DFT results

| Compound | Symmetry | System | Theory | Remark | Result |
|---|---|---|---|---|---|
| Y$_{3}$Ir$_{2}$NiAl$_{3}$ | P$\bar{6}$2m, no. 189 | (10$\bar{1}$0) face, 6.0 Å film | DFT-r2SCAN | - | average nearest-neighbor distance ⟨d$_{NN}$⟩ 2.646 angstrom; extent of the slab's atomic coordinates along the surface normal 4.757 angstrom; minimum atomic pair distance r$_{min}$ 2.537 angstrom |
| BaCuSi | P4/nmm, no. 129 | - | DFT-r2SCAN | - | calculated energy gap 0.00 eV |
| LaAg$_{5}$F$_{8}$ | I$\bar{4}$m2, no. 119 | - | DFT-PBEsol | - | E$_{f}$ -1.77 eV atom⁻¹ |
| Pb2CdSeTe2 | P-3m1 | Bi substituting for Te, 1 in 8 | DFT-HSE06 | doubtful: it includes the strain energy of another functional's geometry | ΔE$_{sub}$ 1.83 eV |